First-principles data

HSE06 gives Ruddlesden–Popper Nd2O5S2Ti2 (remark: 4f levels left out) a calculated energy gap of 2.03 eV.
r2SCAN gives CuPd6Zr in P4/mmm an absolute value of the nuclear quadrupole coupling constant of copper of 2.70 MHz and a highest-frequency Cu NQR line of 1.35 MHz.
r2SCAN predicts that O6Ra2ReSc in Fm-3m has a lightness in the CIE L*a*b* color space of 41, a CIE 1976 a* coordinate of -3, a CIELAB b* of -13 and a CIELAB chroma of 13.
r2SCAN predicts that Co2Ga3RhZr3 in P-62m has a Zr 4d projected DOS at the Fermi level (states/eV per Zr atom) of 0.61, a Co 3d projected DOS at the Fermi level (states/eV per Co atom) of 0.57, a Rh 4d projected DOS at the Fermi level (states/eV per Rh atom) of 0.66, a Ga 4s projected DOS at the Fermi level (states/eV per Ga atom) of 0.020 and a Ga 4p projected DOS at the Fermi level (states/eV per Ga atom) of 0.46.
r2SCAN gives PtS2Se3Y6 in C2/m an intraband plasma frequency of 2.57 eV, a Fermi velocity vF (rms) of 3.60 ×10⁵ m/s, a ρ0 × λ of 29.1 ×10⁻¹⁶ Ω m², a plasma frequency along the direction where it is lowest of 1.90 eV, a Drude plasma energy (maximum over directions) of 3.01 eV and a ρλ product along the best axis of 22.8 ×10⁻¹⁶ Ω m².
r2SCAN predicts that quaternary Heusler AlCoFeTi has an average volume per atom of 11.9 Å3/atom.
r2SCAN gives Au2NiSc in I-4m2 a modulus of rigidity (G) of 56.3 GPa, a Young's modulus of 150 GPa, a Poisson ratio of 0.33, a crystallographic density Dx of 12.9 g cm⁻³, a B of 150 GPa and a Ranganathan–Ostoja-Starzewski anisotropy index of 0.94.
r2SCAN gives Ba2PdPt3 in R-3m an ε2 at 0.5 eV excluding the intraband (Drude) term of 22, an ε2 at 0.75 eV excluding the intraband (Drude) term of 22, an ε2 at 1 eV excluding the intraband (Drude) term of 22, an ε2 at 1.25 eV excluding the intraband (Drude) term of 19, an ε2 at 1.5 eV excluding the intraband (Drude) term of 24 and an ε2 at 2 eV excluding the intraband (Drude) term of 25.